Calculated properties

formula, system, method, E_vac − E_CBM [eV], experiment
2H-SnS₂, "sheet, layer count 2", HSE06@PBE, 4.98, SnS2 (P-3m1): electron affinity 4.24 eV